First-principles data

compound; space group; functional; magnetization M [μB per atom]
TlNbO2F2; P31m; r²SCAN+rVV10; 0.0